| Formula | System | Theory | Remark | Core-level Hf 4f7/2 binding-energy shift (relative to the substrate's own line) [eV] |
|---|---|---|---|---|
| (-111)-oriented monoclinic HfO2 after surface hydroxylation (2.3 × 10¹⁴ terminal and 2.3 × 10¹⁴ bridging OH groups/cm²) | surface Hf atom (bonded to H and 6 O; 1.6 Å below the adsorbate-free surface's top heavy atom; one of 2 alike) beside the adsorbed product of the step O-H* + SiH3(NSi2H6) → O-SiH3* + disilazane, coverage 0.76 per nm² | HSE06 ΔSCF on r2SCAN+rVV10 geometries | its lab check passed, but had no case like this; the product may have lower forms; less sure for a transition metal in a compound | -0.07 |